Calculated properties

formula, symmetry, case, functional, remark, result
diffusion of the Al vacancy in bulk RuAl, -, -, DFT-PBEsol, the same calculation in r2SCAN missed its lab check; not relaxed in its magnetic state, migration barrier 2.68 eV
"O-covered Ir(111) (0.25 ML, fcc sites, 2×2)", -, "B atom (bonded to O and 3 Ir of the surface) of reacted BH3 (split into B (on Ir and O), 2 × H (on Ir) and OH (with O from the slab, with no bond to the surface)), adsorbed at an areal density of 0.98/nm²", PBEsol ΔSCF on r2SCAN+rVV10 geometries, not checked against measurements; other products may be lower, "core-level B 1s binding-energy shift (relative to B bonded to 3 H in gaseous BH3, after adding the adsorbate-free surface's work function) -2.42 eV"
rutile modification of TiO₂, -, "(101) film at -3% biaxial strain, space group P21/c, the ideal rutile cell's axes, single domain at 0 K and fixed strain", r2SCAN+rVV10 with PBEsol's Born charges and ε∞, this method missed its lab check; undoped rutile TiO2 comes out much too soft, lowest principal static permittivity 125; middle principal static permittivity 146; highest principal static permittivity 291
Si(001) with an overlayer of SiO₂ (model 2), -, "interstitial H (charge +1; 0.2 Å into the Si from the interface; nearest its centre are H at 0.0 Å, Si at 1.6 Å and Si at 1.7 Å) in a stack", PBEsol on HSE06 geometries, atoms' shifts narrowly missed their lab check; one small model of the interface; includes a wider rearrangement of the stack; atoms move off their sites, initial-state O 1s binding-energy shift caused by the defect (one atom 3.7 Å from the defect's centre) 0.54 eV; initial-state Si 2p binding-energy shift caused by the defect (one atom 3.7 Å from the defect's centre) 0.56 eV; initial-state Si 2p binding-energy shift caused by the defect (one atom 3.8 Å from the defect's centre) 0.53 eV
wurtzite ZnO, -, interstitial phosphorus (Pᵢ), DFT-HSE06, a lower state may be missing; a less sure level; may be too deep; an unsure finite-size correction; the host's gap may be too narrow; the guest may have taken a host atom's site; this method missed its lab check, transition level above valence band (+5/+4) 1.75 eV; transition level below conduction band (+5/+4) 0.79 eV
CHCHCHC adsorbed on the N/Ti termination of TiN(100), -, -, RPBE//rev-vdW-DF2, the same calculation in rev-vdW-DF2 missed its lab check, formation energy (against CH4(g) and H2(g)) 7.33 eV
aqueous [CrOF5]⁻, -, "octahedral, singlet", B3LYP-D4/C-PCM with no outer waters, -, highest harmonic wavenumber 1047 cm-1
monoclinic P21/c HfO₂ with 6.25% cation-site Gd doping and 1.56% of O sites vacant for charge compensation, -, "epitaxially strained to the (001) plane of the polar phase at -3% biaxial strain, in its own lowest-energy orientation, single Hf₃₀Gd₂O₆₃ SQS", r2SCAN+rVV10, -, mean Bader charge of Gd 2.18 e; mean Bader charge of Hf 2.70 e; mean Bader charge of O -1.36 e
F interstitial in amorphous In-Ga-Zn-O (In:Ga:Zn = 2:1:2), -, "mean over 3 sites with 2 In + 1 Zn around the defect's anion, Fermi level at the conduction band minimum, against ½F2", DFT-HSE06, a learned potential made the glass; not checked against measurements, formation energy (charge -1) -3.07 eV
"hydroxylated β-Ga2O3(010), with 5.8 terminal OH and 5.8 bridging OH per nm²", -, "reaction O-H* + TiCl4 → O-TiCl3* + HCl (first ligand exchange), 1.37 nm² cell", transition-state theory on r2SCAN+rVV10, this method missed its lab check on barriers; other bonds change too; the products lie above the transition state, "log10 of the rate constant of crossing the barrier in s⁻¹ (from an intermediate, 100 °C) 5.7; log10 of the rate constant of crossing the barrier in s⁻¹ (from an intermediate, 200 °C) 7.1; log10 of the rate constant of crossing the barrier in s⁻¹ (from an intermediate, 300 °C) 8.1; log10 of the rate constant of crossing the barrier in s⁻¹ (from an intermediate, 400 °C) 8.7"
rutile TiO₂ supercell (8 formula units) containing 1 interstitial Li plus 1 Ga substituting for Ti, -, "lowest arrangement found, stress-free, space group P-1, the ideal rutile cell's axes a ≤ b, single domain at 0 K and fixed strain", DFT-PBEsol, the same calculation in r2SCAN+rVV10 missed its lab check; a very soft mode makes the permittivity uncertain along one axis; functionals disagree over twofold along one direction; undoped rutile TiO2 comes out much too soft, lowest principal static permittivity 135; middle principal static permittivity 246; highest principal static permittivity 680
"bare NiSi(010), in the setting Pnma, whose b is the shortest axis", -, "Si atom (bonded to 2 H and N, and to 2 Ni and Si of the surface) of intact adsorbed SiH3(NiPr2), coverage 0.89 per nm²", r2SCAN ΔSCF on r2SCAN+rVV10 geometries, "its lab check passed, but had no case like this; the thin slab distorts; the surface is metastable, as it has a lower form", "core-level Si 2p3/2 binding energy (from the Fermi level, calibrated to one measured line) 100.90 eV; core-level Si 2p3/2 binding-energy shift (relative to the substrate's own line) 1.33 eV; initial-state part of the Si 2p3/2 shift (relative to the substrate's own line) 0.63 eV; final-state (screening) part of the Si 2p3/2 shift (relative to the substrate's own line) 0.70 eV"
a-InGaZnO (In:Ga:Zn = 2:3:1), -, "Ga atom (bonded to 5 O; 3.61 Å from the defect) at an O vacancy holding one H (charge +1; as H on metal; the missing O was bonded to 2 In and 1 Ga; nearest metals Ga at 1.7 Å, In at 2.1 Å, In at 3.3 Å, In at 3.5 Å and Ga at 3.6 Å)", LAK on r2SCAN geometries, such values missed their lab check; a learned potential made the glass, quadrupole coupling C_Q of ⁷¹Ga 21.5 MHz
InGaZnO₄ in the R3m structure with 25% Ti occupancy of the Zn positions (dopant density 3.1×10²¹ cm⁻³), -, "crystalline, Ga and Zn in distinct layers, ordered neutral dopants, lattice constants fixed at pristine r2SCAN values, SOC neglected", HSE06 on r2SCAN geometries, "not checked against measurements; dopant states pin the Fermi level, so the carrier count is an estimate; the valence band edge is ill-defined", shift on doping of the fourth-lowest level into which the valence band edge splits (majority spin) -0.345 eV; spectral weight of the fourth-lowest level into which the valence band edge splits (majority spin) 26 %; shift on doping of the fifth-lowest level into which the valence band edge splits (majority spin) 6.581 eV; spectral weight of the fifth-lowest level into which the valence band edge splits (majority spin) 15 %
InGaZnO4, P2/m, "P on O's site, with its cations ordered, on the O site with 3 In + 1 Zn neighbours at a mean 2.12 Å, net spin 0 μB at charge +7 and 1 μB at charge +6, in a metastable form at charge +7", DFT-r2SCAN, it has rearranged away from the named sites; one charge is never the lowest (negative U); an unsure charge correction; one charge would lose its carrier to a band; this method missed its lab check, transition level above valence band (+7/+6) -0.47 eV; transition level below conduction band (+7/+6) 2.26 eV
Si(111) with every top Si atom bearing a single H, -, "etch step (*Si)Si(OH)3 + OH(g) → *Si• + Si(OH)4(g) (OH• breaking the last Si-Si back bond; once the site has reacted with 2 H2O), 1.15 nm^2 surface supercell", rev-vdW-DF2//r2SCAN+rVV10, r2SCAN+rVV10 missed its lab check on barriers; its electronic state is in doubt; no saddle was found; semilocal DFT tends to lower or remove radicals' barriers, "overall barrier (largest rise from any state to a later one, desorption included) 0.41 eV"
a-InGaZnO (In:Ga:Zn = 3:1:1), -, "O atom (bonded to 3 In and 1 Zn; 2.78 Å from the defect) at interstitial H (charge -1; as H on metal; nearest metals In at 1.9 Å, In at 2.0 Å, In at 2.7 Å, Zn at 2.9 Å and In at 3.2 Å)", LAK on r2SCAN geometries, such values missed their lab check; a learned potential made the glass; usually not the lowest form at this charge; includes a lasting rearrangement of the glass, quadrupole coupling C_Q of ¹⁷O -0.84 MHz
Pb₂ZrTiO₆, "R3m, no. 160", interstitial aluminum (Alᵢ), r2SCAN with HSE06 band edges, not converged with the cell's size; a lower state may be missing; the host's gap is unsure; the carriers probably lie mostly on the host's atoms, transition level above valence band (+3/+1) 3.25 eV; transition level below conduction band (+3/+1) 0.63 eV
wurtzite AlN, -, "manganese substitutional on aluminum (MnAl), lowest-energy configuration for each charge state", DFT-r2SCAN, not checked against measurements, "relaxation volume (charge -1, Fermi level at the valence band top) 5.9 Å³; relaxation volume (charge -1, Fermi level at the conduction band bottom) -0.9 Å³; slope of the formation energy with tensile biaxial strain in the (001) plane (charge -1, Fermi level at the valence band top) -214 meV/%; slope of the formation energy with tensile strain under uniaxial stress along [100] (charge -1, Fermi level at the valence band top) -76 meV/%"
gas-phase reaction InMe2(SiCl3) → InMe2 + SiCl3, -, -, a collision-limit estimate on ωB97M(2)//PBE0-D3(BJ), not checked against measurements, log10 of an upper bound on the high-pressure rate constant in s⁻¹ (200 °C) -12.3; log10 of an upper bound on the high-pressure rate constant in s⁻¹ (300 °C) -6.9; log10 of an upper bound on the high-pressure rate constant in s⁻¹ (400 °C) -3.1
amorphous SiO₂ with 4.1 OH/nm², -, "reaction [C4H9O3P]H* + Hf(OtBu)4 → [C4H9O3P]Hf(OtBu)3* + tBuOH (Hf(OtBu)4 = tetrakis(tert-butoxo)hafnium) at a full inhibitor layer of butylphosphonic acid (bound by BuPO3H2 + OH* → PC4H10O3* + H2O; 3.4 per nm²), less one molecule per cell,, simulation cell cross-section 1.45 nm²", optB88-vdW//r2SCAN+rVV10, not checked against measurements; a chelated product may be lower; one patch of a glass that a learned potential made; the slab has a lower form, reaction energy (from the separated reactants to the adsorbed products) -2.50 eV; reaction energy (from the separated reactants to the separated products) -1.57 eV
HfZrO4, P21, "Ga on Zr's site, an ordered alloy", DD-RSH-CAM, this charge state isn't settled, "distance from the Ga atom to its nearest neighbour, O (charge +1) 1.87 Å; displacement of the Ga atom from the lattice site (charge +1) 0.40 Å; distance from the Ga atom to its nearest neighbour, O (charge -1) 1.96 Å; displacement of the Ga atom from the lattice site (charge -1) 0.20 Å; distance from the Ga atom to its nearest neighbour, O (charge -3) 2.14 Å; displacement of the Ga atom from the lattice site (charge -3) 0.16 Å"
amorphous HfO₂/amorphous Al₂O₃ heterostructure, -, O atom (bonded to 3 Hf at 2.05 to 2.19 Å; 5.0 Å from the defect's centre; 4.3 Å into the amorphous HfO2 from the interface) at an O vacancy (charge +2; 1.7 Å into the amorphous HfO2 from the interface) in a stack, DFT-HSE06, one small model of the interface; includes a wider rearrangement of the stack, intrinsic-atomic-orbital (IAO) charge of O (ground state) -0.78 e
asymmetric Σ11 (441)/(2̄2̄5) [11̄0] tilt grain boundary in face-centered cubic aluminum, -, -, DFT-r2SCAN, not checked against measurements, work of cleaving the perfect crystal on the boundary's planes 2.20 J/m²
"layered hexagonal AlN alloyed with Ca and Zr (25% and 25% of the cation sublattice, respectively), flat layers imposed", -, "no applied stress, one SQS realization with cell contents Al₂₄Ca₁₂Zr₁₂N₄₈", DFT-PBEsol, the same calculation in HSE06 missed its lab check, calculated band gap (counting any defect levels) 0.8 eV
t-Hf₀.₅Zr₀.₅O₂:Sr (P42/nmc) with 3.12% Sr on the cation sublattice and 1.56% charge-compensating V_O on the O sublattice, -, "epitaxially strained to the (111) plane of the polar phase at -2% biaxial strain, in its own lowest-energy orientation, single Zr₁₆Hf₁₅SrO₆₃ SQS", DFT (LDA), "not checked against measurements; the tetragonal cell is distorted, and is tetragonal only on average", mean optical permittivity 5.30
gaseous SnMe2I, -, name: iododimethyltin, B2GP-PLYP-D3(BJ)//ωB97X-D3(BJ), not checked against measurements, vertical ionization energy 7.55 eV; adiabatic ionization energy 6.76 eV; adiabatic electron affinity 2.44 eV
cuprite Cu₂O, -, "zinc substitutional on copper (ZnCu), charge +1, atom: O with 1 Zn at 1.85 Å and 3 Cu at 1.85 Å, 1.9 Å from the defect", HSE06 ΔSCF on r2SCAN geometries, such values missed their lab check, core-level O 1s binding-energy shift (relative to the perfect crystal) 0.98 eV
gaseous InMe2F⁻, -, "doublet, anion of: fluorodimethylindium", ωB97X-D3(BJ), -, zero-point energy 1.919 eV
Si-terminated hexagonal MoSi₂(101̄1) with adsorbed SiCl₃I, -, -, rev-vdW-DF2, this method missed its lab check, "adsorption energy (negative if bound) -0.54 eV; formation energy (against HCl(g), SiH4(g), HI(g) and H2(g)) -3.54 eV"
H-covered Ge(110), -, "reaction PH3(g) + H* → PH2* + H2(g) (exchange with a surface group; the two bonds swap partners) at a surface Ge atom, periodic surface cell, 1.36 nm²", ωB97M-V//r2SCAN+rVV10 with a CCSD(T) cluster correction, not checked against measurements, "activation barrier (from the adsorbed state) 2.52 eV; transition-state energy (relative to the separated reactants) 2.35 eV; reverse barrier (from the adsorbed products) 2.67 eV; overall barrier (largest rise from any state to a later one, desorption included) 2.52 eV"
the reaction Al(EtCp)(CH3)2* → Al(CH3)2* + (EtCp)* on Al/Ir-terminated IrAl(110), -, -, harmonic transition-state theory on RPBE//rev-vdW-DF2, -, "log10 of the forward rate constant in s⁻¹ (200 °C) 8.8; log10 of the forward rate constant in s⁻¹ (300 °C) 9.7; log10 of the forward rate constant in s⁻¹ (400 °C) 10.3; log10 of the backward rate constant in s⁻¹ (300 °C, per site at unit coverages) 6.4; log10 of the reaction probability per collision from the gas (300 °C) -3.4"